Relaxed structures from a DFT study of W on Hf's site near the interface of amorphous HfO2 on amorphous SiO2

They can include metastable forms and reference structures, such as a clean host or a free molecule. Learned potentials proposed many of the starting structures, and made any amorphous part.

A periodic cell (Hf39O150Si35W, charge +4), relaxed in r2SCAN:
225
Lattice="11 0 0 0 11 0 0 0 24.3671" pbc="T T T"
O 6.949 3.686 0.138
Hf 7.97 7.421 0.118
Si 7.922 2.374 0.19
O 0.568 8.809 0.44
O 1.454 3.107 0.467
O 6.947 1.241 0.938
Hf 4.197 7.629 0.913
O 1.728 0.189 1.008
O 9.255 2.824 1.066
Hf 10.441 4.712 1.135
O 6.074 8.142 1.241
O 8.918 8.74 1.429
Hf 10.729 10.438 1.363
O 3.891 0.947 1.469
O 8.714 5.838 1.46
Hf 7.193 10.099 1.536
O 8.936 0.157 1.999
Hf 2.104 2.095 2.135
O 3.132 9.014 2.079
O 0.624 5.81 2.302
O 3.413 6.552 2.436
O 0.155 1.288 2.633
O 4.082 3.277 2.571
Hf 5.623 1.939 2.693
O 0.186 9.117 2.942
O 5.612 10.782 2.86
O 7.334 2.971 2.972
Hf 9.228 1.891 3.1
O 9.778 4.1 3.228
Hf 7.865 4.951 3.231
Hf 1.662 7.619 3.212
Hf 9.303 8.319 3.443
O 7.497 9.236 3.377
O 1.436 3.352 3.511
Hf 3.604 10.29 3.539
O 5.961 5.483 3.612
Hf 4.014 5.057 3.691
O 2.511 0.912 3.845
Hf 0.355 4.98 4.329
O 8.299 6.69 4.279
O 8.154 0.63 4.374
O 10.897 7.095 4.394
O 2.187 5.915 4.596
O 2.69 8.687 4.598
O 5.434 1.634 4.656
Hf 6.574 10.214 4.882
Hf 1.179 1.894 5.118
O 10.078 2.274 5.114
O 3.836 3.823 5.318
O 9.332 9.095 5.337
O 4.578 10.192 5.252
O 7.666 4.435 5.401
O 6.115 8.223 5.457
O 4.493 6.26 5.574
O 0.335 0.107 5.737
Hf 6.574 6.272 5.696
O 1.29 3.851 5.877
O 10.198 5.275 6.014
Hf 9.232 0.267 6.062
Hf 9.897 7.302 6.239
Hf 4.126 8.36 6.189
Hf 4.522 2.199 6.36
O 2.492 1.617 6.636
Hf 9.09 3.583 6.552
Hf 2.821 5.168 6.613
O 7.302 10.635 6.7
O 8.085 6.811 7.031
O 8.442 1.79 7.134
O 0.529 8.013 7.134
O 2.791 9.715 7.423
Hf 0.837 10.047 7.35
O 3.24 7.002 7.515
O 4.93 0.565 7.557
O 5.989 2.886 7.589
O 0.072 3.1 7.833
O 9.796 10.308 7.797
O 3.483 3.681 7.933
O 5.109 8.766 7.931
O 1.305 5.505 7.999
O 5.876 5.78 8.047
Hf 6.823 0.986 8.262
O 8.845 4.25 8.439
Hf 1.897 2.255 8.552
O 0.855 0.538 8.732
Hf 1.723 7.403 8.829
Hf 7.826 6.056 8.93
Hf 4.076 10.322 9
Hf 10.847 4.661 9.199
O 9.844 6.515 9.187
Hf 5.15 4.021 9.259
Hf 4.94 7.35 9.359
O 3.378 1.274 9.491
O 0.476 8.959 9.546
O 8.476 1.173 9.649
O 6.154 10.455 9.597
O 3.223 8.473 9.699
O 6.979 7.615 9.785
Hf 10.077 10.85 9.781
O 3.834 5.77 9.929
O 6.001 2.216 10.046
O 1.391 3.51 10.223
O 6.909 4.658 10.178
O 1.084 6.234 10.473
Hf 7.994 2.951 10.599
O 9.098 9.282 10.665
O 9.876 3.724 10.843
Hf 10.427 7.683 10.876
O 4.01 3.631 11.005
Hf 7.09 9.337 11.025
O 10.835 0.897 11.218
O 3.934 10.584 11.244
O 5.158 8.324 11.279
Hf 4.22 1.669 11.422
Hf 2.624 5.061 11.473
O 8.975 6.645 11.828
Hf 0.283 2.642 11.898
O 7.372 10.937 12.114
Si 4.209 9.297 12.196
O 2.383 1.905 12.33
O 7.881 2.479 12.452
O 0.392 7.861 12.543
O 5.463 1.583 12.913
Si 7.034 1.214 13.043
O 1.066 4.347 12.977
O 3.503 5.931 12.986
O 7.29 8.216 12.961
O 2.943 8.705 12.994
Si 8.408 7.033 13.276
O 5.257 9.748 13.38
Si 1.874 1.449 13.843
O 0.343 1.946 13.79
O 1.979 10.876 13.965
O 7.708 5.83 14.083
Si 0.083 7.605 14.105
Si 6.195 8.675 14.145
O 9.679 4.189 14.245
O 9.476 7.757 14.258
Si 2.307 9.367 14.35
Si 0.273 4.58 14.443
Si 4.338 6.062 14.364
O 5.382 7.32 14.394
O 7.494 0.914 14.548
O 5.072 4.629 14.588
O 0.494 6.158 14.652
O 2.82 2.186 14.897
O 0.964 8.684 14.904
Si 8.409 4.774 15.107
O 7.077 9.382 15.291
O 3.395 9.337 15.538
O 7.238 3.818 15.72
O 3.48 6.326 15.731
Si 7.671 10.86 15.738
O 0.699 3.894 15.836
Si 5.625 3.938 15.954
O 4.956 2.498 16.285
O 9.199 10.911 16.273
Si 3.411 2.041 16.4
O 9.1 5.52 16.362
O 3.152 0.548 16.923
O 0.307 1.445 16.868
O 6.763 0.327 16.982
Si 3.347 9.966 17.024
Si 0.886 2.961 17.145
O 5.094 4.869 17.203
Si 4.217 6.249 17.179
O 2.494 2.95 17.379
O 5.385 7.366 17.388
Si 10.007 0.663 17.466
O 4.759 9.771 17.719
Si 8.934 5.735 17.947
O 2.31 9.143 17.943
Si 6.145 10.418 18.14
O 9.139 1.798 18.267
O 3.135 6.584 18.334
O 7.652 6.604 18.264
O 0.143 3.475 18.498
O 10.217 6.525 18.505
O 7.061 9.121 18.475
Si 6.486 7.612 18.564
O 10.367 10.563 18.604
O 8.681 4.338 18.704
Si 2.556 7.955 19.023
Si 9.656 3.118 19.067
O 5.906 0.329 19.43
O 1.183 7.645 19.747
Si 10.647 7.24 19.876
O 5.904 7.294 20.044
Si 9.797 10.189 20.07
O 3.583 8.472 20.187
O 9.793 8.582 20.223
O 8.331 10.786 20.373
Si 6.945 0.563 20.619
O 9.586 2.932 20.695
O 7.118 2.144 20.799
Si 4.668 7.616 21.024
O 10.476 6.195 21.116
O 10.757 10.887 21.186
O 3.933 6.269 21.535
Si 8.264 2.906 21.635
O 6.251 10.971 21.953
O 7.711 4.365 22.07
O 5.261 8.491 22.297
O 0.826 1.972 22.481
Si 0.271 0.436 22.582
O 2.549 4.142 22.624
O 1.04 7.585 22.606
Si 10.679 6.616 22.66
O 5.099 4.271 22.774
Si 3.79 5.226 22.766
Si 6.017 9.764 22.938
O 1.637 10.424 22.883
O 8.444 2.069 23.044
Si 6.6 4.648 23.224
O 9.393 7.429 23.188
Si 1.935 2.821 23.286
O 3.144 1.574 23.386
Si 1.465 8.826 23.512
O 10.835 5.369 23.705
O 6.668 6.174 23.691
O 7.33 9.398 23.818
O 10.388 0.182 23.883
O 3.061 8.959 23.952
O 3.686 6.124 24.105
O 5.02 10.441 24.115
W 3.24 0.015 24.319

A periodic cell (Hf39O150Si35W, charge +4), relaxed in r2SCAN:
225
Lattice="11 0 0 0 11 0 0 0 24.3671" pbc="T T T"
O 6.993 3.63 0.13
Si 7.979 2.328 0.18
Hf 7.959 7.353 0.204
W 3.297 10.765 0.192
O 1.305 3.152 0.547
Hf 4.347 7.495 0.834
O 6.999 1.193 0.901
O 0.946 8.598 0.855
O 9.293 2.763 1.09
Hf 10.503 4.594 1.123
O 1.706 0.193 1.224
O 6.192 8.079 1.263
O 8.999 8.713 1.446
O 8.705 5.802 1.485
Hf 7.288 10.107 1.543
Hf 10.804 10.413 1.513
O 3.953 0.909 1.664
O 3.658 9.442 1.661
O 8.993 0.147 2.041
Hf 2.169 2.101 2.143
O 0.626 5.781 2.278
O 3.398 6.743 2.411
O 4.052 3.334 2.523
Hf 5.631 1.974 2.669
O 0.155 1.281 2.807
O 5.786 10.842 2.904
O 7.354 2.967 2.964
Hf 9.229 1.888 3.15
Hf 1.497 7.589 3.113
O 0.118 9.161 3.113
O 9.773 4.09 3.232
Hf 7.855 4.945 3.22
O 7.492 9.174 3.372
O 1.429 3.365 3.498
Hf 9.257 8.278 3.477
Hf 3.709 10.42 3.468
Hf 3.969 5.114 3.644
O 5.933 5.473 3.568
O 2.539 0.966 3.896
Hf 0.339 4.952 4.336
O 8.267 6.654 4.316
O 2.78 8.74 4.258
O 8.163 0.6 4.402
O 10.855 7.053 4.377
O 2.151 5.951 4.548
O 5.359 1.71 4.607
Hf 6.615 10.16 4.889
Hf 1.137 1.88 5.087
O 10.038 2.294 5.156
O 4.616 10.214 5.213
O 3.835 3.874 5.272
O 7.622 4.414 5.417
O 6.102 8.2 5.449
O 9.27 9.059 5.376
O 4.458 6.288 5.517
Hf 6.541 6.242 5.705
O 0.301 0.105 5.764
O 1.285 3.852 5.853
O 10.179 5.258 6.031
Hf 9.215 0.27 6.101
Hf 4.091 8.381 6.096
Hf 4.478 2.232 6.33
Hf 9.868 7.278 6.265
O 2.464 1.636 6.622
Hf 9.053 3.587 6.571
Hf 2.799 5.176 6.575
O 7.288 10.628 6.727
O 8.055 6.794 7.037
O 0.524 8.005 7.107
O 8.41 1.792 7.155
O 2.777 9.734 7.326
O 3.197 7.026 7.439
Hf 0.816 10.04 7.371
O 4.911 0.581 7.518
O 5.957 2.895 7.572
O 9.775 10.296 7.821
O 0.044 3.086 7.871
O 3.469 3.694 7.898
O 5.073 8.763 7.856
O 1.299 5.488 7.988
O 5.859 5.782 8.016
Hf 6.79 1.002 8.26
Hf 1.871 2.26 8.528
O 8.814 4.237 8.472
O 0.852 0.53 8.749
Hf 1.715 7.378 8.798
Hf 7.818 6.06 8.935
Hf 4.054 10.329 8.947
O 9.841 6.522 9.138
Hf 5.132 4.028 9.233
Hf 10.837 4.647 9.201
Hf 4.926 7.365 9.308
O 3.378 1.278 9.464
O 0.481 8.944 9.512
O 3.21 8.49 9.634
O 6.112 10.454 9.572
O 8.46 1.183 9.656
O 6.958 7.633 9.747
Hf 10.048 10.871 9.791
O 3.806 5.789 9.885
O 5.995 2.223 10.027
O 1.393 3.508 10.222
O 6.876 4.674 10.175
O 1.069 6.227 10.458
Hf 7.987 2.973 10.59
O 9.084 9.275 10.639
Hf 10.43 7.689 10.843
O 9.878 3.717 10.852
O 4.009 3.634 10.98
Hf 7.067 9.34 11.001
O 10.836 0.884 11.236
O 5.135 8.318 11.246
O 3.921 10.58 11.233
Hf 4.233 1.662 11.399
Hf 2.625 5.059 11.452
O 8.991 6.617 11.784
Hf 0.294 2.633 11.898
O 7.39 10.931 12.085
Si 4.21 9.295 12.185
O 2.403 1.899 12.318
O 7.879 2.479 12.44
O 0.401 7.896 12.505
O 5.476 1.557 12.895
O 7.295 8.181 12.907
Si 7.053 1.198 13.029
O 1.089 4.343 12.959
O 3.523 5.917 12.963
O 2.967 8.696 13.014
Si 8.426 7.012 13.234
O 5.288 9.73 13.352
Si 1.909 1.446 13.837
O 0.374 1.935 13.788
O 2.04 10.877 13.981
O 7.739 5.813 14.058
Si 0.096 7.626 14.065
Si 6.224 8.648 14.111
O 9.711 4.178 14.227
O 9.486 7.759 14.208
Si 4.358 6.043 14.342
Si 0.301 4.593 14.421
O 5.405 7.3 14.375
Si 2.339 9.362 14.372
O 7.545 0.877 14.524
O 5.091 4.609 14.567
O 0.511 6.175 14.6
O 2.853 2.192 14.887
O 0.97 8.695 14.886
Si 8.438 4.76 15.088
O 7.14 9.339 15.242
O 3.408 9.311 15.58
O 7.262 3.804 15.695
O 3.5 6.31 15.709
Si 7.715 10.818 15.715
O 0.748 3.926 15.815
Si 5.649 3.923 15.935
O 4.984 2.483 16.279
O 9.133 5.497 16.346
O 9.227 10.882 16.31
Si 3.436 2.028 16.392
O 0.324 1.474 16.822
O 6.761 0.248 16.93
O 3.15 0.536 16.911
Si 0.917 2.98 17.116
Si 3.354 9.956 17.065
O 5.128 4.866 17.178
Si 4.237 6.238 17.158
O 2.524 2.95 17.363
O 5.385 7.374 17.382
Si 10.061 0.67 17.468
O 4.745 9.8 17.812
Si 8.959 5.725 17.93
O 2.327 9.114 17.985
O 7.677 6.609 18.212
Si 6.172 10.405 18.151
O 9.182 1.8 18.266
O 3.149 6.548 18.314
O 0.175 3.496 18.466
O 10.248 6.503 18.495
Si 6.485 7.569 18.57
O 7.038 9.091 18.551
O 10.523 10.62 18.623
O 8.705 4.335 18.703
Si 2.587 7.905 19.043
Si 9.7 3.126 19.058
O 6.057 0.407 19.384
O 1.227 7.569 19.787
Si 10.674 7.216 19.869
O 5.897 7.14 20.023
Si 9.953 10.19 20.078
O 3.625 8.384 20.212
O 9.846 8.582 20.158
O 8.52 10.87 20.348
Si 7.1 0.587 20.576
O 9.681 2.95 20.689
O 7.219 2.163 20.831
Si 4.702 7.512 21.045
O 10.445 6.193 21.119
O 10.947 10.726 21.262
O 3.935 6.207 21.632
Si 8.378 2.914 21.656
O 6.427 10.89 21.859
O 7.826 4.37 22.116
O 5.39 8.412 22.255
O 0.861 1.799 22.639
Si 0.365 0.246 22.707
O 2.608 3.974 22.715
O 5.195 4.174 22.684
Si 10.559 6.588 22.675
Si 3.849 5.07 22.798
O 0.898 7.566 22.756
Si 6.1 9.731 22.858
O 8.569 2.054 23.052
Si 6.653 4.602 23.221
O 9.284 7.424 23.163
O 1.73 10.258 23.16
Si 1.952 2.693 23.44
O 10.712 5.326 23.702
O 6.641 6.119 23.741
Si 1.556 8.62 23.732
O 3.084 1.499 23.786
O 4.944 10.476 23.832
O 3.182 8.623 23.874
O 7.319 9.409 23.869
O 10.425 10.874 23.944
O 3.806 5.876 24.199

A periodic cell (Hf39O150Si35W, charge +1, net moment 1 μB), relaxed in r2SCAN:
225
Lattice="11 0 0 0 11 0 0 0 24.3671" pbc="T T T"
O 6.934 3.587 0.206
Si 7.98 2.334 0.254
Hf 7.865 7.278 0.301
W 3.421 10.951 0.26
O 1.145 3.279 0.514
Hf 4.407 7.23 0.664
O 7.022 1.184 0.954
O 1.113 8.599 0.982
O 9.288 2.768 1.146
Hf 10.53 4.594 1.143
O 1.773 0.316 1.248
O 6.186 8.102 1.213
O 8.962 8.64 1.403
O 8.636 5.793 1.546
O 3.705 9.444 1.516
Hf 7.311 10.087 1.525
Hf 10.921 10.495 1.56
O 4.112 0.949 1.749
O 9.05 0.119 2.006
Hf 2.352 2.242 2.031
O 0.644 5.821 2.229
O 3.461 6.704 2.34
O 4.162 3.375 2.545
Hf 5.704 1.973 2.764
O 0.169 1.262 2.877
O 5.843 10.821 2.923
O 7.406 2.989 3.023
Hf 1.527 7.625 2.993
O 0.106 9.197 3.104
Hf 9.259 1.868 3.156
O 9.831 4.104 3.239
Hf 7.911 4.947 3.33
O 1.485 3.425 3.357
Hf 9.285 8.283 3.442
O 7.502 9.132 3.352
Hf 3.739 10.39 3.369
O 5.999 5.51 3.631
Hf 4.023 5.155 3.674
O 2.632 1.027 3.8
O 2.776 8.741 4.169
Hf 0.415 4.976 4.314
O 10.904 7.072 4.32
O 8.175 0.579 4.362
O 8.345 6.675 4.395
O 2.211 5.964 4.518
O 5.441 1.684 4.68
Hf 6.627 10.122 4.876
Hf 1.181 1.911 4.965
O 10.052 2.276 5.147
O 4.62 10.161 5.14
O 3.906 3.875 5.28
O 9.292 9.085 5.335
O 7.683 4.425 5.481
O 4.481 6.287 5.534
O 6.134 8.176 5.463
O 0.328 0.124 5.686
O 1.303 3.834 5.775
Hf 6.553 6.23 5.776
O 10.22 5.278 6.011
Hf 9.227 0.284 6.067
Hf 4.103 8.364 6.089
Hf 9.858 7.275 6.198
Hf 4.476 2.213 6.351
O 2.455 1.621 6.583
Hf 9.159 3.574 6.6
Hf 2.766 5.126 6.555
O 7.31 10.624 6.699
O 8.403 1.802 7.122
O 8.091 6.82 7.079
O 0.497 8 7.09
O 2.793 9.706 7.282
Hf 0.834 10.041 7.26
O 3.135 7.007 7.384
O 4.908 0.543 7.498
O 5.953 2.876 7.589
O 5.079 8.708 7.837
O 9.81 10.296 7.763
O 3.458 3.665 7.899
O 0.014 3.037 7.971
O 1.289 5.456 8.016
O 5.881 5.77 7.999
Hf 6.788 0.969 8.219
Hf 1.848 2.227 8.489
O 8.82 4.224 8.487
O 0.901 0.458 8.688
Hf 1.694 7.369 8.766
Hf 7.838 6.037 8.949
Hf 4.043 10.323 8.914
Hf 5.141 3.994 9.226
Hf 10.851 4.605 9.239
O 9.838 6.477 9.234
Hf 4.923 7.357 9.315
O 3.354 1.25 9.48
O 0.463 8.922 9.522
O 8.461 1.121 9.621
O 3.204 8.467 9.613
O 6.092 10.419 9.556
Hf 10.092 10.802 9.734
O 6.95 7.585 9.788
O 3.829 5.758 9.87
O 5.996 2.188 10.031
O 1.418 3.493 10.248
O 6.887 4.633 10.168
O 1.107 6.244 10.485
Hf 8.005 2.917 10.551
O 9.085 9.238 10.622
O 9.881 3.67 10.882
Hf 10.47 7.678 10.88
O 4.022 3.614 10.983
Hf 7.071 9.333 10.973
O 10.863 0.866 11.151
O 5.127 8.31 11.272
O 3.904 10.558 11.268
Hf 4.226 1.637 11.385
Hf 2.619 5.034 11.425
Hf 0.31 2.579 11.905
O 9.084 6.587 11.885
O 7.395 10.902 12.074
Si 4.226 9.294 12.224
O 2.419 1.88 12.355
O 7.879 2.448 12.412
O 0.433 7.997 12.538
O 5.477 1.531 12.889
O 1.063 4.335 12.948
O 3.511 5.915 12.94
O 7.319 8.154 12.889
Si 7.053 1.172 13.002
O 3.032 8.695 13.132
Si 8.481 7.042 13.292
O 5.327 9.728 13.376
O 0.366 1.879 13.781
Si 1.908 1.444 13.873
Si 0.139 7.675 14.087
Si 6.254 8.616 14.09
O 2.12 10.886 14.082
O 9.673 4.179 14.239
O 7.76 5.885 14.152
Si 4.329 6.054 14.321
O 9.526 7.834 14.252
Si 0.268 4.606 14.393
O 5.406 7.287 14.363
O 7.572 0.852 14.496
Si 2.421 9.376 14.491
O 5.043 4.615 14.577
O 0.483 6.188 14.571
O 2.803 2.253 14.928
O 1.046 8.679 14.963
Si 8.424 4.764 15.126
O 7.212 9.271 15.207
O 7.212 3.836 15.721
O 3.453 6.359 15.671
O 3.47 9.347 15.732
Si 7.635 10.792 15.691
O 0.708 3.96 15.805
Si 5.595 3.975 15.968
Si 3.353 2.082 16.44
O 4.902 2.559 16.37
O 9.153 5.436 16.402
O 9.061 10.925 16.465
O 6.463 0.135 16.727
O 0.182 1.552 16.85
O 3.042 0.584 16.937
Si 0.819 3.044 17.128
Si 4.171 6.323 17.133
O 5.107 4.984 17.167
Si 3.328 10.028 17.207
O 2.417 2.983 17.417
O 5.22 7.54 17.4
Si 9.955 0.744 17.55
Si 8.865 5.78 17.946
O 7.571 6.689 18.038
O 2.283 9.131 18.063
Si 6.123 10.489 18.149
O 4.598 10.049 18.177
O 3.046 6.536 18.282
O 9.085 1.874 18.358
O 0.056 3.591 18.466
O 10.133 6.566 18.542
Si 6.389 7.623 18.524
O 6.951 9.149 18.554
O 10.501 10.716 18.686
O 8.582 4.428 18.787
Si 9.6 3.224 19.11
Si 2.538 7.878 19.074
O 6.43 0.642 19.198
O 1.172 7.552 19.813
Si 10.611 7.251 19.911
O 5.869 7.099 19.976
O 9.816 8.641 20.175
Si 10.035 10.238 20.164
O 3.583 8.277 20.264
O 8.679 0.001 20.574
Si 7.191 0.605 20.594
O 9.599 3.051 20.743
O 7.162 2.144 21.051
Si 4.698 7.417 21.057
O 10.376 6.244 21.163
O 0.15 10.636 21.282
O 6.33 10.655 21.561
O 3.982 6.095 21.667
Si 8.342 2.967 21.768
O 7.761 4.414 22.245
O 5.427 8.269 22.267
O 2.485 3.959 22.564
O 5.165 4.026 22.649
O 0.99 1.676 22.677
Si 10.376 6.681 22.72
Si 0.544 0.108 22.76
Si 3.807 4.918 22.785
Si 6.049 9.678 22.768
O 0.593 7.771 22.878
O 8.62 2.108 23.14
O 8.971 7.363 23.075
O 1.899 10.151 23.242
Si 6.534 4.553 23.32
Si 1.888 2.763 23.472
O 4.815 10.465 23.575
O 10.586 5.43 23.749
O 3.136 7.995 23.735
Si 1.644 8.534 23.811
O 7.239 9.522 23.839
O 6.377 6.05 23.929
O 10.539 10.775 23.952
O 3.108 1.912 24.154
O 3.769 5.48 24.289

A periodic cell (Hf39O150Si35W, charge -1, net moment 1 μB), relaxed in r2SCAN:
225
Lattice="11 0 0 0 11 0 0 0 24.3671" pbc="T T T"
O 7.039 3.721 0.047
O 5.329 10.11 0.053
Si 7.972 2.389 0.184
Hf 8.084 7.367 0.154
W 3.304 10.697 0.256
O 1.193 3.316 0.552
O 6.982 1.287 0.911
Hf 4.424 7.617 0.891
O 0.962 8.597 0.884
O 9.289 2.811 1.079
O 1.64 0.347 1.228
Hf 10.609 4.603 1.157
O 6.345 7.953 1.279
O 9.066 8.736 1.413
O 8.729 5.837 1.494
Hf 7.233 10.069 1.462
Hf 10.833 10.493 1.492
O 4.012 0.852 1.834
O 3.428 9.247 1.862
O 8.96 0.177 1.969
Hf 2.312 2.137 1.988
O 0.672 5.88 2.261
O 3.464 6.71 2.431
O 4.162 3.378 2.503
Hf 5.646 1.941 2.662
O 0.095 1.306 2.908
O 5.823 10.789 2.929
O 7.346 3.041 2.954
Hf 1.59 7.722 3.002
Hf 9.196 1.892 3.104
O 0.139 9.253 3.111
O 9.808 4.132 3.23
Hf 7.906 4.988 3.194
O 1.463 3.437 3.348
O 7.527 9.155 3.311
Hf 9.318 8.31 3.408
Hf 3.706 10.449 3.466
Hf 4.01 5.12 3.646
O 5.985 5.526 3.624
O 2.543 1.025 3.87
Hf 0.418 5.014 4.292
O 8.334 6.679 4.339
O 10.911 7.118 4.34
O 8.139 0.609 4.363
O 2.731 8.741 4.393
O 5.367 1.684 4.616
O 2.216 5.96 4.561
Hf 6.64 10.116 4.841
Hf 1.11 1.967 4.928
O 9.983 2.305 5.149
O 4.644 10.181 5.207
O 3.888 3.881 5.295
O 9.255 9.105 5.327
O 7.645 4.424 5.44
O 6.124 8.181 5.426
O 4.483 6.282 5.555
O 0.279 0.16 5.667
Hf 6.549 6.235 5.673
O 1.273 3.858 5.785
O 10.195 5.297 5.996
Hf 9.194 0.333 6.055
Hf 4.085 8.358 6.072
Hf 9.834 7.296 6.169
Hf 4.451 2.199 6.302
Hf 9.098 3.614 6.541
Hf 2.748 5.148 6.538
O 2.427 1.632 6.573
O 7.288 10.646 6.693
O 8.062 6.795 7.049
O 8.379 1.831 7.142
O 0.448 8.03 7.119
Hf 0.814 10.072 7.204
O 2.763 9.703 7.319
O 3.136 7.015 7.417
O 4.885 0.557 7.516
O 5.916 2.881 7.574
O 9.799 10.317 7.755
O 3.421 3.684 7.916
O 5.066 8.732 7.856
O 0.009 3.034 7.992
O 1.249 5.498 8.013
O 5.829 5.765 8.052
Hf 6.771 0.973 8.205
Hf 1.836 2.235 8.45
O 8.811 4.244 8.457
O 0.897 0.446 8.673
Hf 1.669 7.403 8.771
Hf 7.795 6.023 8.922
Hf 4.018 10.327 8.904
Hf 5.113 4.001 9.203
Hf 10.827 4.617 9.215
O 9.782 6.476 9.283
Hf 4.908 7.364 9.299
O 3.326 1.266 9.478
O 8.433 1.104 9.639
O 3.186 8.475 9.643
O 0.42 8.927 9.584
O 6.095 10.429 9.57
Hf 10.1 10.783 9.719
O 6.941 7.586 9.796
O 3.799 5.78 9.898
O 5.965 2.19 10.033
O 6.88 4.611 10.166
O 1.396 3.532 10.256
O 1.081 6.267 10.49
Hf 7.976 2.894 10.562
O 9.061 9.254 10.65
O 9.841 3.685 10.879
Hf 10.415 7.661 10.896
O 4 3.631 10.986
Hf 7.053 9.347 10.973
O 10.835 0.891 11.132
O 3.893 10.571 11.238
O 5.13 8.314 11.278
Hf 4.206 1.655 11.351
Hf 2.601 5.058 11.414
Hf 0.287 2.609 11.864
O 9 6.634 11.951
Si 4.187 9.295 12.181
O 7.338 10.875 12.163
O 2.382 1.879 12.315
O 7.841 2.423 12.431
O 0.37 7.925 12.577
O 5.421 1.548 12.893
Si 6.986 1.175 13.043
O 1.025 4.351 12.954
O 3.486 5.897 12.982
O 7.275 8.219 12.997
O 2.938 8.688 13.007
Si 8.417 7.082 13.363
O 5.214 9.742 13.393
Si 1.863 1.435 13.818
O 0.334 1.913 13.756
O 2 10.865 14.003
Si 0.081 7.632 14.125
Si 6.16 8.678 14.146
O 7.731 5.91 14.237
O 9.642 4.175 14.266
Si 4.319 6.046 14.35
O 9.481 7.843 14.332
Si 0.244 4.574 14.403
O 5.352 7.315 14.396
Si 2.336 9.355 14.371
O 7.42 0.912 14.585
O 5.08 4.625 14.593
O 0.432 6.156 14.641
O 2.805 2.193 14.872
O 1.009 8.654 14.953
Si 8.426 4.78 15.178
O 7.02 9.39 15.321
O 3.436 9.316 15.557
O 3.461 6.299 15.723
O 7.23 3.835 15.772
O 0.706 3.884 15.792
Si 7.641 10.859 15.771
Si 5.608 3.934 15.967
O 4.946 2.479 16.272
O 9.19 10.903 16.285
Si 3.393 2.027 16.365
O 9.189 5.427 16.448
O 3.1 0.536 16.878
O 0.287 1.443 16.862
Si 3.373 9.967 17.035
O 6.82 0.296 17.088
Si 0.879 2.961 17.102
O 5.058 4.849 17.209
Si 4.191 6.234 17.18
O 2.484 2.938 17.356
O 5.311 7.379 17.422
Si 9.989 0.671 17.483
O 4.762 9.868 17.769
Si 8.951 5.735 18.011
O 2.356 9.118 17.954
O 9.122 1.841 18.232
O 7.629 6.585 18.158
Si 6.17 10.393 18.243
O 3.076 6.523 18.319
O 0.139 3.499 18.448
O 10.205 6.551 18.593
Si 6.439 7.533 18.578
O 7.015 9.05 18.569
O 10.359 10.626 18.668
O 8.696 4.364 18.819
Si 2.606 7.924 19.035
Si 9.678 3.12 19.072
O 5.976 0.264 19.565
O 1.23 7.674 19.774
O 5.895 7.087 20.038
Si 10.702 7.263 19.951
O 3.681 8.405 20.155
Si 9.889 10.223 20.179
O 9.858 8.611 20.262
O 8.408 10.775 20.507
O 9.691 2.857 20.681
Si 7.003 0.525 20.768
O 7.208 2.115 20.826
Si 4.734 7.573 21.074
O 10.599 6.225 21.187
O 10.913 10.878 21.247
Si 8.378 2.865 21.645
O 3.926 6.314 21.694
O 7.853 4.347 21.996
O 6.314 0.023 22.128
O 5.461 8.528 22.174
O 1.005 1.842 22.643
O 5.231 4.268 22.607
Si 0.447 0.296 22.716
O 2.612 4.123 22.768
Si 10.74 6.658 22.75
O 1.082 7.592 22.842
Si 3.894 5.163 22.86
O 1.733 10.263 23.045
O 8.558 2.056 23.054
Si 6.711 4.666 23.119
Si 6.126 9.725 23.051
O 9.466 7.517 23.162
Si 1.986 2.814 23.521
O 6.812 6.199 23.525
O 10.775 5.369 23.738
O 3.33 8.605 23.827
Si 1.702 8.737 23.806
O 7.529 9.327 23.775
O 10.448 10.967 23.916
O 3.109 1.87 24.196
O 3.99 5.921 24.276
